GGA-PBEsol predicts that polar orthorhombic (Pca21) HfO2 with Te on 6.25% of the cation sites (zero stress, single Hf30Te2O64 SQS cell, homogeneous polarization switching with polar and spacer layers interchanged) (remark: not checked against measurements) has a barrier height for polarization switching of 84.0 meV per formula unit, an energy of the switched state relative to the initial state, with the dopant sites unchanged of 0.0 meV per formula unit and a spontaneous polarisation along c, taken as half the switched charge of 50.1 μC cm⁻².
DLPNO-CCSD(T)/CBS//B3LYP-D4 plus ωB97M-V/SMD solvation predicts that the aqueous cleavage of the Si-O bond of Si(OH)2-O in the ring Si(OH)2O(SiH2O) (a cluster model of strained SiO2) by OH⁻ (3 further explicit waters, etchant at 1 mol/L, associative path) (remark: this method missed its lab check) has a Gibbs free energy change from the separated reactants to the product complex at 25 °C of -116.4 kJ mol⁻¹.
rev-vdW-DF2 predicts that CH3NH2* on tetragonal MoSi2(110) (Mo/Si termination) has a change in zero-point energy upon adsorption of 0.09 eV, an adsorbate net charge from Bader charge analysis of 0.07 e, a work function change upon adsorption at one adsorbate per 1.25 nm² of -0.68 eV and a highest harmonic vibrational frequency of the adsorbate of 3405 cm^-1.
RPBE-D3(0) on r2SCAN+rVV10 geometries predicts that one F atom on free-standing pristine monolayer 1H-WS2 (at the transition state for passing through) has a M_tot (spin) of 1 Bohr magnetons.
r²SCAN predicts that Sc_{Hf} in ferroelectric orthorhombic hafnia has a nearest-neighbour Sc–O distance, charge state 0 of 2.11 angstrom and a magnitude of the Sc displacement from its lattice site for defect charge 0 of 0.14 angstrom.
r²SCAN gives β-lithium aluminide a unit-cell parameter a of 6.344 angstrom. In the lab, LiAl (Fd-3m) shows a = 6.37 Å (NaTl type, 300 K).
transition-state theory on optB88-vdW//r2SCAN+rVV10 gives the reaction [C6H6N]* + Hf(NMe2)4 → NMe2* + [C6H6N]Hf(NMe2)3 (Hf(NMe2)4 = tetrakis(dimethylamido)hafnium) at a full inhibitor layer of aniline (bound by aniline + OH* → C6H6N* + H2O; 3.6 per nm²), less one molecule per cell, on wz-CoO(0001) with 5.7 bridging OH nm⁻², as a model of the native oxide on cobalt (1.40 nm² surface unit cell, gas-phase pressure of 10 Pa) (remark: not checked against measurements; a higher saddle may lie on the way; from a constrained structure, not a true saddle; in the adsorbed product the ligand only bridges to the surface; the products lie above the transition state; the top may be a constrained point on the way into the layer; this method nearly closes the oxide's gap; with estimated vibrations) a log10 of the site-normalised net rate (s⁻¹) at 150 °C, parallel reactions not considered of -0.3, a log10 of the site-normalised net rate (s⁻¹) at 250 °C, parallel reactions not considered of 0.2 and a log10 of the site-normalised net rate (s⁻¹) at 350 °C, parallel reactions not considered of 0.4.
GGA-PBEsol gives a perovskite BaTiO3 supercell of 8 formula units with 2 Ti replaced by Al and 1 O removed (lowest-energy configuration found, zero stress, space group P4mm, pseudocubic axes with a ≤ b ≤ c) (remark: the same calculation in r2SCAN+rVV10 missed its lab check; the cell is polar, so this may be a frozen ferroelectric's response) a soft-mode frequency along the a axis of 109 cm^-1, a soft-mode frequency ωs in the b direction of 109 cm^-1, a soft-mode wavenumber along c of 165 cm^-1, a soft-mode fraction of the ionic dielectric tensor component ε_ion,aa of 0.80, a ratio of the soft-mode dielectric strength to the ionic permittivity along b of 0.80 and a relative weight of the soft mode in the phonon part of the permittivity (E ∥ c) of 0.38.
rev-vdW-DF2 predicts that the reaction SiClN(CH3)2* → SiN(CH3)2* + Cl* on Si-terminated TiSi(210) (axes b < c < a) has a transition-state Si–Cl bond length for the bond being broken of 2.76 angstrom, a magnitude of the TS imaginary frequency with the slab atoms held fixed of 98 cm^-1, a net adsorbate charge at the transition state from Bader analysis of -0.72 e and a ΔZPE‡ (forward) of -0.03 eV.
r2SCAN+rVV10//rev-vdW-DF2 gives the loss of one H atom from adsorbed CH3CHCH2 to the Co/Si-terminated CoSi(100) surface, leaving CH2CHCH2* and H* (remark: the same calculation in rev-vdW-DF2 missed its lab check; the slab's lower magnetic state isn't used) a reaction barrier measured from the adsorbed reactant of 0.54 eV and a transition-state energy relative to the gas-phase reactant of -0.93 eV.
PBEsol ΔSCF on r2SCAN+rVV10 geometries gives a Cl atom (bonded to Si; Cl-Si 2.08 Å) of intact adsorbed SiCl4 on pristine am-InGaZnO4 surface (areal coverage of 0.86 per square nanometer) (remark: its lab check passed, but had no case like this; one small patch, and a learned potential made the glass; at best metastable, as a reacted form is lower) a Cl 2p3/2 core-electron binding energy (CEBE) from the adsorbate-free substrate's vacuum level on a scale anchored to one measured line of 204.68 eV.
transition-state theory with Eckart tunneling on PBE0-D3(BJ)//ωB97X-D3(BJ) gives the gas-phase ligand exchange Ni(CH2CHCH2)Cp + Si2H6 → NiHCp + CH2CHCH2SiH2SiH3 (remark: not checked against measurements; part of the path wasn't followed, so the barrier may be higher; needs a change of spin, so may be far slower) a log10 of the high-pressure-limit rate constant (cm³ molecule⁻¹ s⁻¹) for the singlet pathway at 100 °C of -27.0, a log10 of the high-pressure-limit rate constant (cm³ molecule⁻¹ s⁻¹) for the singlet pathway at 200 °C of -24.3, a log10 of the high-pressure-limit rate constant (cm³ molecule⁻¹ s⁻¹) for the singlet pathway at 300 °C of -22.5 and a log10 of the high-pressure-limit rate constant (cm³ molecule⁻¹ s⁻¹) for the singlet pathway at 400 °C of -21.3.
r²SCAN predicts that interstitial C in a stack of amorphous SiO2 between Mo(110) electrodes with 1.8 more O per nm² (in the electrode's outer plane at interface 1, 8.9×10¹³ per cm²) (remark: one site in one model; includes a wider rearrangement of the stack; not checked against measurements) has a formation energy at the electrode's Fermi level (against graphite) of -0.39 eV.
r2SCAN + Landauer transport gives tungsten on the Al sublattice at the Σ3 (112)[1-10] symmetric tilt grain boundary in NiAl with the CsCl structure (with 4.98 solute atoms per square nanometre) (remark: this method missed its lab check on pure metals' clean boundaries; the solute changed the boundary's structure; may not be converged) a RA_doped − RA_clean of 1.12 fΩ m², an AR of 1.41 fΩ m², a mean probability of electron backscattering at the interface of 59.7 % and a G/A (Landauer) of 0.4218 ×10¹⁵ S/m².
r2SCAN+rVV10 with PBEsol's Born charges and ε∞ gives rutile-structured TiO2 with Ti-site Ge substitution (1 in 16 f.u.) (stress-free, space group Fmmm, the ideal rutile cell's axes a ≤ b, single domain at 0 K and fixed strain) (remark: this method missed its lab check; functionals disagree over twofold along one direction; undoped rutile TiO2 comes out much too soft) a ⟨εs⟩ of 214, a static relative permittivity along the a axis of 179, a static dielectric constant along b of 179 and a static dielectric constant along c of 284.
r2SCAN molecular dynamics gives the recoil ejection of H from the surface of clean Cu(111) surface after addition of 18.2 H/nm² (single recoil event of 2.491 eV, outermost H knocked outward at 0° to the surface normal, 3 H-Cu bonds to the substrate, 0.66 nm² supercell at 0 K) a magnetization integrated over the atomic spheres of the H at 2.55 fs of 0.00 Bohr magnetons, a magnetization integrated over the atomic spheres of the H at 5.75 fs of 0.00 Bohr magnetons, a magnetization integrated over the atomic spheres of the H at 10.77 fs of 0.32 Bohr magnetons and a magnetization integrated over the atomic spheres of the H at 16.95 fs of 0.36 Bohr magnetons.
LAK + a wind-force scattering model predicts that the jump of one host Os atom into a neighboring Os vacancy in OsAl [Pm-3m] (3 Å jump with fractional vector 1, 0, 0) (remark: the same calculation in r2SCAN missed its lab check; its sign is often wrong in transition metals) has a wind effective charge–resistivity product K for current along the hop direction (negative if the atom is pushed with the electrons) of -100 μΩ-cm.
GGA-PBEsol gives a pseudomorphic Nb film on Pd(111) (remark: the same calculation in r2SCAN+rVV10 missed its lab check on wetting; the program warned about an electronic state) an Eb per atom at 1 ML vs. free atoms (positive = bound) of 7.54 eV.
HSE06-D3(BJ)//r2SCAN+rVV10 predicts that the reaction La* + 3 F* + N2H4(g) → La vacancy + LaF3(N2H4)(g) at a top La atom (originally bonded to 9 F) on LaF3 (0001) (1.33 nm² supercell) (remark: not checked against measurements) has an overall reaction energy, normalised to the number of atoms removed of 4.82 eV.
LAK gives Pd2As [Cmc21] (r2SCAN structure, axes a < c < b) a ballistic-limit conductance per cross-sectional area, current crossing the (111) plane of 0.297 ×10¹⁵ S/m².
PBE0-D3(BJ)//ωB97X-D3(BJ) predicts that the gas-phase dissociative electron attachment e⁻ + CBrI2 → CBrI⁻ + I (remark: not checked against measurements) has a thermochemical threshold at 0 K of -0.15 eV.
PBE0-D3(BJ)//ωB97X-D3(BJ) gives electron-impact cracking of MoSF gas to MoS⁺ + F + 2e⁻ (remark: not checked against measurements) a thermochemical threshold at 0 K of 12.92 eV.
HSE06 on r2SCAN geometries predicts that an O atom (bonded to 3 Ga; 2.50 Å from the defect) at an O vacancy holding one H (charge +1; as H on metal; the missing O was bonded to 3 Ga; nearest metals Ga at 1.7 Å, Ga at 1.8 Å, Ga at 2.4 Å, Ga at 3.0 Å and Ga at 3.1 Å) in Ga2O3 in the amorphous phase (remark: such values missed their lab check; a learned potential made the glass; includes a lasting rearrangement of the glass) has a C_Q (e²qQ/h) of ¹⁷O of 3.89 MHz.
DD-PBE0 on HSE06 geometries predicts that P_{Si} in β-silicon nitride (charge -2, spin 1/2, about C1 symmetry, nucleus: N with 2 Si at 1.64 Å, 2.45 Å from the atom with the most spin) (remark: this charge is never the stable one) has an a_iso(¹⁴N) of 37.6 MHz, a ¹⁴N dipolar HFCC A_dip (A∥ = A_iso + 2A_dip) of 4.47 MHz, a quadrupolar coupling constant CQ for nitrogen-14 of -1.45 MHz and an integrated spin magnetization in the atom's Voronoi volume of 0.102 electrons.